DFT results

A Cl atom (in Cl4Mo; bonded to Mo, and to Si of the surface; one of 2 alike) of reacted MoCl5 (split into Cl4Mo (on Ni and Si) and Cl (on Si)) on clean (010) face of orthorhombic NiSi (Pnma, shortest axis b) (coverage 0.89 per nm²) was studied in r²SCAN on r²SCAN+rVV10 geometries (remark: the thin slab distorts; the surface is metastable, as it has a lower form; other products may be lower), where its ground-state partial charge on Cl from Bader analysis equals -0.70 e, its Bader charge on core-ionised Cl, counting the hole's positive charge equals -0.08 e and its increase in the adsorbate's Bader electron population with the core hole (an overestimate of the charge transfer) equals 0.55. the surface reaction CH3C(O)CHCCHC(ads) + O(ads) → CH2C(O)CHCCHC(ads) + OH(ads) on Ru(0001) was studied in RPBE//rev-vdW-DF2 (remark: the barrier may be too low, as DFT didn't follow the whole path), where its ΔE‡ from the separately adsorbed reactants equals 1.53 eV. An O atom (bonded to 1 In, 1 Ga and 1 Zn at 1.81 to 2.05 Å) in amorphous 4:2:3 indium-gallium-zinc oxide (defect-free, quenched sample 6) was studied in r²SCAN with semicore states (remark: such values missed their lab check; a learned potential made the glass), where its NQCC C_Q for ¹⁷O equals 4.95 MHz. Within r2SCAN, an O atom (bonded to 2 Ga and 1 Zn; 3.19 Å from the defect) at an O vacancy holding one H (charge -1; as H on metal; the missing O was bonded to 2 Ga and 1 Zn; nearest metals Ga at 1.2 Å, Ga at 1.8 Å, Zn at 2.5 Å, Ga at 3.3 Å and Ga at 3.3 Å) in amorphous Ga-Zn oxide (Ga:Zn = 5:1) (remark: not checked against measurements; a learned potential made the glass; metals trap two of the electrons, and in HSE06 such forms are almost never as stable as charge +1; without the cell's charged background, about 0.2 eV higher per unit of positive charge; with the core hole its sign may differ) is found to have an initial-state chemical shift of the O 1s binding energy from its mean in the defect-free film of -0.74 eV and an initial-state O 1s core-level binding energy shift relative to the same atom in the defect-free structure of -0.29 eV. Within HSE06 on r²SCAN geometries, a Zn atom (neighbours O at 1.85, 1.85 and 2.06 Å; nearest metal Zn at 3.15 Å; 3.97 Å from the defect) at interstitial H (charge +1; as a hydroxyl; nearest metals Zn at 2.7 Å, Zn at 2.7 Å, Zn at 2.7 Å, Zn at 3.5 Å and In at 3.8 Å) in a-InGaZnO4 at a low density of 5.24 g/cm³ (remark: such values missed their lab check; a learned potential made the glass) is found to have an electric quadrupole interaction constant C_Q(⁶⁷Zn) of 49.0 MHz and a ηQ of 0.84. The reaction Mg* + F* + HI(g) → MgI* + HF(g) at a top Mg atom (originally bonded to 5 F) on (110) facet of MgF2 (1.58 nm² cell) was studied in RPBE//r²SCAN+rVV10 (remark: not checked against measurements), where its reaction energy of the ligand uptake step equals 0.83 eV. An Ag interstitial (Ag_i) in alpha-quartz O2Si [P3221, #154] (charge 0, spin 1/2, about C2 symmetry, nucleus: O with 2 Si at 1.61 Å, 3.38 Å from the atom with the most spin, mean of 2 alike) was studied in r²SCAN on HSE06 geometries (remark: this charge is never the stable one), where its ¹⁷O quadrupolar coupling constant CQ equals -5.19 MHz and its local spin population from Voronoi analysis equals 0.013 electrons. AlH2Cl(a) → AlH2(a) + Cl(a) on the Al-terminated (110) face of Al3Ti was studied in rev-vdW-DF2 (remark: this method missed its lab check), where its Ea from the adsorbed reactant equals 0.30 eV and its energy of the activated complex relative to the reactant in the gas phase equals -1.59 eV. A Zn atom (neighbours O at 1.91, 1.97, 2.11, 2.31 and 2.41 Å; nearest metal Ga at 2.86 Å) in amorphous In-Ga-Zn oxide (In:Ga:Zn = 1:4:1) (defect-free, quenched sample 1) was studied in LAK ΔSCF on r²SCAN geometries (remark: not checked against measurements; a learned potential made the glass), where its XPS chemical shift ΔEb of the Zn 2p level relative to its mean in the defect-free film equals 0.65 eV. Within transition-state theory on ωB97M(2)//PBE0-D3(BJ), the gas-phase reaction Ti(NMe2)3(OiPr) → Ti(NMe2)3(OH) + propene (remark: not checked against measurements) is found to have a log10 of the high-pressure-limit unimolecular rate constant k∞ in s⁻¹ at 200 °C of -16.0, a log10 of the high-pressure-limit unimolecular rate constant k∞ in s⁻¹ at 300 °C of -10.8 and a log10 of the high-pressure-limit unimolecular rate constant k∞ in s⁻¹ at 400 °C of -7.1. Within transition-state theory on optB88-vdW//r²SCAN+rVV10, the reaction N-H* + SiPh(OMe)3 → N-SiPh(OMe)2* + MeOH (SiPh(OMe)3 = trimethoxy(phenyl)silane) on amorphous Si3N4 with 4.3 NH2 and 4.3 NH per nm² (1.16 nm² cell, gas at 10 Pa) (remark: r2SCAN+rVV10 missed its lab check on sticking probabilities; its edge-sharing tetrahedra may be unusually reactive; one patch of a glass that a learned potential made; the adsorbed and transition states count from slightly different forms of the surface; the slab has a lower form) is found to have a log10 of the net rate per site in s⁻¹ at 150 °C, ignoring competing reactions of -5.5, a log10 of the net rate per site in s⁻¹ at 250 °C, ignoring competing reactions of -5.2, a log10 of the net rate per site in s⁻¹ at 350 °C, ignoring competing reactions of -4.9 and a log10 of the net rate per site in s⁻¹ at 450 °C, ignoring competing reactions of -4.7. Within PBE0-D3(BJ)/SMD//B3LYP-D4 with no outer waters, the aqueous conversion of [InCl(H2O)5]²⁺ (octahedral, singlet) to [InCl(H2O)6]²⁺ (pentagonal bipyramidal, singlet) (balanced by liquid water) (remark: not checked against measurements) is found to have a Gibbs energy change under standard-state conditions at 25 °C of 22.6 kJ mol⁻¹. Within LC-ωPBE-D3(BJ)/SMD//B3LYP-D4, the aqueous cleavage of the Si-O bond of Si(OH)3-OB(OH)3⁻ (a cluster model of borosilicate glass) by water (helped by H3PO4) (3 further explicit waters, etchant at 1 mol/L, associative path) (remark: this method missed its lab check) is found to have a Gibbs free energy of the product complex relative to the separated reactants at 25 °C of -9.4 kJ mol⁻¹. N on F's site in rhombohedral YOF [R-3m] was studied in r²SCAN with HSE06 band edges (remark: a further charge may be stable; the carriers may be the host's own; a charge may not be stable), where its most positive stable charge equals 4 e. Within a collision-limit estimate on ωB97M(2)//PBE0-D3(BJ), the gas-phase reaction Pt(triaz)2 → Pt(triaz) + triaz (triaz: 1,3-diisopropyltriazenido) (remark: not checked against measurements) is found to have an upper-limit estimate of log10(k∞ / s⁻¹) at T = 200 °C of -28.8, an upper-limit estimate of log10(k∞ / s⁻¹) at T = 300 °C of -19.8 and an upper-limit estimate of log10(k∞ / s⁻¹) at T = 400 °C of -13.5. An O atom (bonded to 1 In, 1 Ga and 1 Zn; 2.97 Å from the defect) at interstitial H (charge -1; as H on metal; nearest metals Zn at 1.6 Å, In at 1.9 Å, In at 3.0 Å, Zn at 3.3 Å and Zn at 3.3 Å) in amorphous 2:2:1 indium-gallium-zinc oxide was studied in HSE06 on r²SCAN geometries (remark: such values missed their lab check; a learned potential made the glass; usually not the lowest form at this charge; includes a lasting rearrangement of the glass), where its NQCC C_Q for ¹⁷O equals 4.05 MHz. pseudomorphic V on Pd(100) (3 monolayers) was studied in r²SCAN+rVV10 (remark: the slab's magnetism may be an artefact), where its work function equals 3.70 eV, its d_min between first-ML atoms and substrate Pd equals 2.61 Å, its average Bader charge of the first-layer atoms equals 0.46 e, its magnitude of the Hirshfeld spin population N↑ − N↓ per atom in the top layer equals 1.56 μB and its Ed − EF of the surface layer equals 0.74 eV. Within r2SCAN, an O interstitial (O_i) in Al3Pd2 [P-3m1, #164] (remark: not checked against measurements) is found to have an E_f − E_f,min for O sites, Pd-rich limit bounded by zero native defect formation energy of 0.36 eV, an E_f − E_f,min for O sites, Al-rich limit bounded by zero native defect formation energy of 1.41 eV and a relative formation energy of O (most stable site = 0) at chemical potentials midway between the two limits of 0.88 eV. Within DD-RSH-CAM, a Ru interstitial (Ru_i) in AlN (remark: a lower state may be missing; this method missed its lab check) is found to have a most positive stable charge of 3 e and a lower limit of the stable charge states of -2 e. polar orthorhombic (Pca21) ZrO2 with La on 6.25% of the cation sites and compensating vacancies on 1.56% of the O sites, with the dopants filling adjacent cation planes in turn, normal to the polar phase's c axis (stress-free, Zr30La2O63 cell, uniform polarization reversal through the tetragonal structure) was studied in LDA (remark: the same calculation in r2SCAN+rVV10 missed its lab check; real films switch at far lower fields), where its intrinsic Ec from the steepest slope of the path (forward) equals 13.6 MV/cm and its backward intrinsic coercive field (maximum-slope estimate from the switching path) equals 8.5 MV/cm. SiGe (space group F-43m) doped with 7.3×10²⁰ cm⁻³ Sn occupying 3.12% of the Ge sublattice (ordered alloy, periodic array of neutral dopants, at the undoped r2SCAN lattice, no spin-orbit coupling) was studied in r2SCAN (remark: not checked against measurements), where its EV(doped) − EV(undoped) with the host cores aligned equals 0.025 eV, its band-unfolding weight of the VBM state equals 99 %, its VBM weight on Sn equals 3.1 %, its ΔEC on doping (host-core aligned) equals 0.002 eV, its spectral weight PKm(k) of the conduction band edge state equals 99 % and its Sn share of the CB edge equals 1.8 %. the reaction of the F⁻ anion with ZrF3–OZr(OH)3 (model compound for ZrO2) that cleaves the Zr–O linkage in water (3 further explicit waters, etchant at 1 mol/L, a path on which the metal first binds the new group) was studied in ωB97M-V/C-PCM//B3LYP-D4 (remark: this method missed its lab check; the change with temperature is unreliable; the metal has fewer neighbors than in many solids, so may react far more easily than its film; the metal may hold too few waters; ωB97M-V's barriers on metals are below measured ones; forms with a further bridge, which can be much lower, were left out), where its log10 of the pseudo-first-order Eyring rate constant per bond in s⁻¹ at 80 °C and 1 mol/L etchant equals 0.7. The C-H pair (C_i–H_i) in Si (charge 0, spin 1/2, about C1 symmetry, nucleus: Si with 4 Si at 2.33 to 2.36 Å, 3.69 Å from the atom with the most spin) was studied in PBEsol on HSE06 geometries (remark: the isotropic part lacks core polarization), where its ²⁹Si isotropic hyperfine coupling constant equals -18.1 MHz and its ²⁹Si dipolar hyperfine coupling T (A∥ = a_iso + 2T) equals -2.78 MHz. Within RPBE//rev-vdW-DF2, adsorbed CH2CNCH on Al/Ir-terminated IrAl(110) (remark: the same calculation in rev-vdW-DF2 missed its lab check) is found to have a ΔE_form with CH4, NH3 and H2 gases as the energy reference of 5.41 eV. BCl2 adsorbed on W(110) was studied in r²SCAN+rVV10//rev-vdW-DF2 (remark: the same calculation in rev-vdW-DF2 missed its lab check; some starts fell apart, so it may be short-lived), where its ΔE_form with HCl, BH3 and H2 gases as the energy reference equals -3.67 eV. Within PBE0-D3(BJ)//ωB97X-D3(BJ), the gas-phase dissociation IrCp(N2) → Ir(N2) + Cp (remark: not checked against measurements) is found to have a bond dissociation energy at 0 K of 3.55 eV. Within RPBE//rev-vdW-DF2, the elementary step CH3C(CH)CH* + * → CH3CCH* + CH* on Si-terminated Mo3Si(110) is found to have an Ea from the adsorbed reactant of 1.26 eV. L12 Rh3Ta [Pm-3m, #221] was studied in r2SCAN (remark: not checked against measurements), where its percentage Ta s character of the projected density of states at the Fermi level equals 3 %, its percentage Ta p character of the projected density of states at the Fermi level equals 1 %, its PDOS_Ta-d(EF)/ΣPDOS(EF) equals 10 %, its percentage Rh s character of the projected density of states at the Fermi level equals 3 %, its percentage Rh p character of the projected density of states at the Fermi level equals 4 % and its PDOS_Rh-d(EF)/ΣPDOS(EF) equals 79 %. interstitial O near the interface of amorphous HfO2 on amorphous InGaZnO4 (1.8 Å into the amorphous HfO2 from interface 1, bonded to 3 Hf at charge +2, bonded to 1 Ga + 2 Hf + 1 In at charge -2) was studied in HISS (remark: one site in one model; the defect moves or rebonds away from this site; its depth differs with its charge; the same calculation in HSE06 missed its lab check), where its spacing of the (q/q−1) and (q+1/q) charge transition levels, U_eff = ε(q/q−1) − ε(q+1/q), at q = -1 equals -2.04 eV. aqueous-phase oxidation of the Ge-H bond in the GeH(GeH3)F-H cluster model of Ge by the HO2⁻ anion (3 further explicit waters, etchant at 1 mol/L, multistep oxidation) was studied in ωB97M-V/SMD//B3LYP-D4 (remark: this method missed its lab check; the change with temperature is unreliable; probably too high, as this functional overestimates saddles with a long O-O bond; ωB97M-V's barriers for Ge and SiGe are far above those from measured etch rates), where its ΔG‡ at 80 °C (maximum rise in G from the reactants or any prior minimum) equals 122.2 kJ mol⁻¹ and its log10 of the pseudo-first-order Eyring rate constant per bond in s⁻¹ at 80 °C and 1 mol/L etchant equals -5.2. SiH2I2 adsorbed on the Si-terminated NbSi2(10-12) surface was studied in optB88-vdW//rev-vdW-DF2 (remark: the same calculation in rev-vdW-DF2 missed its lab check on binding energies; an adsorbate has partly split; some starts fell apart, so it may be short-lived), where its adsorption Gibbs free energy ΔG_ads(T, p) at T = 200 °C and p = 10 Pa, harmonic approximation equals -0.21 eV, its adsorption Gibbs free energy ΔG_ads(T, p) at T = 300 °C and p = 10 Pa, harmonic approximation equals 0.05 eV and its adsorption Gibbs free energy ΔG_ads(T, p) at T = 400 °C and p = 10 Pa, harmonic approximation equals 0.30 eV. Within RPBE//r²SCAN+rVV10, the reaction ZrI2* + F* + HI(g) → ZrI3* + HF(g) at a top Zr atom (originally bonded to already come out onto the surface, 6.4 Å from its site, and has 6 F) on fluorinated monoclinic ZrO2(-111), with 18.0 F per nm² (in a rebuilt form of the surface, 1.33 nm² cell) (remark: not checked against measurements; a state may be metastable; the surface has many rebuilt forms, and lower ones may exist; the surface is metastable, as it has a lower form) is found to have a reaction energy of the ligand uptake step of 0.54 eV.